1. CaP4 (space group P2_1/c, monoclinic), point defect v_P^{0} (4-fold site), 30-atom cell, Ca-rich: PET-OMat-S (machine-learned potential) formation energy 0.74 eV
2. TiN3Cl3 (space group P-1, triclinic), point defect v_Ti^{0}, 28-atom cell, from the pure elements: HSE06+D3(BJ) (remark: doubtful: it includes the strain energy of another functional's geometry) formation energy 10.37 eV
3. Au3Pd (space group Pmm2, orthorhombic), point defect v_Au^{0} (site 1 of 3), 32-atom cell, Pd-rich: optPBE-vdW (remark: doubtful: it includes the strain energy of another functional's geometry) formation energy 0.28 eV
4. Co5Zr (space group F-43m, cubic), point defect Co_Zr^{0}, 24-atom cell, Co-rich: GAM formation energy 1.27 eV
5. GaIn3PSb3 (space group R3m, rhombohedral), point defect v_Sb^{0} (next to 1 Ga and 3 In), 32-atom cell, from the pure elements: DFT-PBEsol formation energy 1.78 eV
6. AlGa4Zn3Ca2 (space group P-4m2, tetragonal), point defect Zn_Ga^{0} (site 2 of 3), 40-atom cell, from the pure elements: DFT-r2SCAN formation energy 0.22 eV
7. ordered Sn0.25Ge0.75 (space group I-42d, tetragonal), point defect v_Sn^{0}, 32-atom cell, Ge-rich: DFT-r2SCAN formation energy 2.99 eV
8. Zn6SeTe5 (space group Pm, monoclinic), point defect v_Te^{0} (site 4 of 5), 24-atom cell, from the pure elements: DFT-r2SCAN formation energy 3.64 eV
9. ZrY2O5 (space group C2/c, monoclinic), point defect v_O^{0} (site 2 of 3), 32-atom cell, from the pure elements: DFT-HSE06 formation energy 6.79 eV
10. Al4Ga2As3Sb3 (space group P3m1, trigonal), point defect v_As^{0} (next to 4 Al), 48-atom cell, from the pure elements: DFT (LDA) (remark: doubtful: it includes the strain energy of another functional's geometry) formation energy 3.66 eV
11. RhIr2Cr (space group I4/mmm, tetragonal), point defect v_Cr^{0}, 32-atom cell, from the pure elements: DFT-PBEsol formation energy 2.62 eV
12. Zn5Cu6Ge (space group P2/m, monoclinic), point defect v_Cu^{0} (next to 4 Cu, 2 Ge and 6 Zn), 24-atom cell, from the pure elements: DFT (LDA) (remark: doubtful: it includes the strain energy of another functional's geometry) formation energy 0.59 eV
13. GaTi3C (space group Cmmm, orthorhombic), point defect v_Ti^{0} (site 3 of 3), 30-atom cell, from the pure elements: DFT-r2SCAN formation energy 2.95 eV
14. Mg3ScZr2 (space group C2/m), neutral Mg vacancy (next to 6 Mg, 4 Sc and 2 Zr), 36-atom cell, from the pure elements: r²SCAN+D3(BJ) formation energy 1.88 eV
15. In5CuPd6 (space group C2/m, monoclinic), point defect v_In^{0} (site 1 of 3), 24-atom cell, from the pure elements: DFT-r2SCAN (remark: doubtful) formation energy 1.73 eV
16. In2Cu2SiS6 (space group Cc, monoclinic), point defect v_In^{0} (site 1 of 2), 44-atom cell, from the pure elements: DFT-PBEsol formation energy 2.83 eV
17. AlGa6As7 (space group R3, rhombohedral), point defect v_Ga^{0} (site 1 of 2), 42-atom cell, from the pure elements: DFT-PBEsol (remark: doubtful) formation energy 3.08 eV
18. IrRu5 (space group P-62m, hexagonal), point defect v_Ru^{0} (next to 2 Ir and 10 Ru), 36-atom cell, Ir-rich: PET-MAD-S 1.6 (machine-learned potential) formation energy 2.09 eV
19. Cs2AgCl7 (space group C2/m), neutral Cl vacancy (2-fold site), 30-atom cell, from the pure elements: r²SCAN+D3(BJ) (remark: doubtful: it includes the strain energy of another functional's geometry) formation energy 0.94 eV
20. Au2Mg4Ca (space group P4_2/mnm, tetragonal), point defect Mg_Au^{0}, 28-atom cell, from the pure elements: rev-vdW-DF2 (remark: doubtful: it includes the strain energy of another functional's geometry) formation energy 2.20 eV
21. RuNbK2O6 (space group Fm-3m, cubic), point defect v_Ru^{0}, 40-atom cell, from the pure elements: DFT-PBEsol formation energy 8.96 eV
22. Sb6Se2Te7 (space group Cm, monoclinic), point defect Te_Se^{0} (6-fold site), 45-atom cell, from the pure elements: DFT-r2SCAN (remark: doubtful: it includes the strain energy of another functional's geometry) formation energy 0.39 eV
23. In4PAsSb2 (space group P-4m2, tetragonal), point defect As_P^{0}, 32-atom cell, from the pure elements: SevenNet-l3i5 (machine-learned potential) formation energy -0.11 eV
24. Al3Ga3P4As2 (space group P3m1, trigonal), point defect v_Ga^{0} (site 1 of 3), 48-atom cell, from the pure elements: DFT (LDA) (remark: doubtful: it includes the strain energy of another functional's geometry) formation energy 4.38 eV